Formula & Space group & Case & Theory & Remark & Result \\
\hline
SnGe$_{2}$SeTe$_{2}$ & P3m1 & antimony at the germanium position (Sb$_{Ge}$) (next to 6 Te), 1 in 8 & r2SCAN meta-GGA & doubtful: it includes the strain energy of another functional's geometry & substitution energy 0.71 eV \\
L12 Cu$_{3}$Au & - & neutral gold-on-copper antisite (Au$_{Cu}$), 32-atom cell & r2SCAN meta-GGA & - & mean outward shift of the defect site's first shell of neighbours 0.058 Å; largest shift of a host atom 0.084 Å \\